Calculated properties

When F_O-F_O in monoclinic HfO2 (charge -1, spin 1/2, on the O site with 3 Hf at a mean 2.08 Å and the O site with 3 Hf at a mean 2.08 Å, about C1 symmetry, nucleus: Hf with 6 O at 2.03 to 2.34 Å, 3.08 Å from the atom with the most spin) is calculated with DD-PBE0 on HSE06 geometries (remark: hardly checked against measurements for such a metal; the orbital term is left out, and may be large; the isotropic part lacks core polarization), the Hf-177 isotropic HFCC is 6.23 MHz and the axial hyperfine constant b of hafnium-177 with A∥ = a + 2b is 4.51 MHz.
When a vacancy of Zr in HfZrO4 (space group Pc) (polar orthorhombic phase, Hf and Zr in alternate (001) planes, charge -1, spin 1/2, about C1 symmetry, nucleus: Hf with 7 O at 2.06 to 2.38 Å, 3.23 Å from the atom with the most spin) is calculated with PBEsol on HSE06 geometries (remark: the state is in doubt; the isotropic part lacks core polarization), the Hf-177 isotropic HFCC is -6.00 MHz and the axial hyperfine constant b of hafnium-177 with A∥ = a + 2b is -0.09 MHz.